First-principles data

DFT-HSE06 gives La3ZnN3 [P4/mmm] (remark: doubtful: it includes the strain energy of another functional's geometry) a heat of formation of -1.08 eV/atom.
DFT-PBEsol gives Sr₂MgZn [P4/mmm, no. 123] (+2.25% [100]/[001] shear strain) a near-Fermi-level density of states (DOS, window half-width ≈ 0.2 eV) of 0.751 states/eV per atom, an average electron speed at the Fermi level of 4.259 10⁵ m/s, a strain energy per atom of 1.231 meV atom⁻¹ and a shearing stress (τ) of 0.537 GPa.
PBEsol+SOC gives CsPbIrH₆ [P3m1, no. 156] a directional harmonic mean hole mass ⟨1/mh*⟩⁻¹ of 1.816 mₑ.
EAM (force field) gives CoNiCu₂ [I-4m2, no. 119] (remark: without LO-TO splitting) a top zone-centre optical mode of 301 cm-1.
DFT-r2SCAN predicts that Rb₂LiTcO₄ [I-4, no. 82] has a cell volume per atom of 16.7 Å³/atom.
DFT-r2SCAN predicts that TiPtRu₂ [P4/mmm, no. 123] has a heat of formation of -0.52 eV/atom.
MACE-MPA-0 (machine-learned potential) predicts that Mg₄InGaP₂N₈ [Pm, no. 6] (remark: without LO-TO splitting) has a top zone-centre optical mode of 870 cm-1.
PBEsol+D3(BJ) predicts that Sr₂IrH₅ [I4mm, no. 107] ([001] axis strained uniaxially by +3.6%) has a minimum optical phonon frequency ω_min at the Γ point (imaginary modes negative) of 118.0 cm-1.
DFT-PBEsol gives LiGdPtGe2 [I-4m2] a c13 of 82.98 GPa, a c33 of 188.2 GPa, a c44 of 63.80 GPa, a highest spin magnetic moment among all atomic sites of 7.022 Bohr magnetons, a Poisson's ratio νH in the Hill approximation of 0.280 and a polycrystalline longitudinal sound velocity of 4.304 km/s.
r²SCANh gives In₄AlSb₄As [Imm2, no. 44] a calculated VBM–CBM gap of 0.66 eV.
DFT (LDA) gives MgZn₅S₃Se₃ [P3m1, no. 156] an average high-frequency dielectric constant of 6.346, a static refractive index n(0) averaged over directions of 2.519 and a linear birefringence (e-ray index minus o-ray index) of -0.028.
DFT-PBEsol gives L12 TiCo₃ [Pm-3m, no. 221] (+1.5% (001) biaxial strain) a magnetization M of 0.64 μ_B/atom.